Computed values

monoclinic PtAgBr6 [C2/m] / mBEEF (remark: doubtful: it includes the strain energy of another functional's geometry) / ΔH_f -0.4 eV per atom